r2SCAN on r2SCAN+rVV10 geometries gives a suspended 6-cation-layer-thick TiO2 membrane cut parallel to the (101) plane of anatase (I41/amd) (2×1 cell, bare, 2 N and 1 V_O per 39 Å² cell with N substituted for O, dopants in the second cation layer) (remark: the same calculation in r2SCAN+rVV10 missed its lab check) a segregation energy (mid-slab reference, negative values favourable) of 0.006 eV per N. one-shot HSE06 on r2SCAN+rVV10 orbitals and geometries gives a freestanding ZrO2 membrane with (010) faces and 6 cation layers, derived from the polar oIII polymorph (Pca2_1) (polar axis c, 2×1 cell, bare, doped with 2 N for O and 1 O vacancy per 54 Å² cell, dopants in the outermost cation layer) (remark: the same calculation in r2SCAN+rVV10 missed its lab check; includes a rearrangement of a face with the dopants in the middle) a segregation energy (mid-slab reference, negative values favourable) of -0.041 eV per N.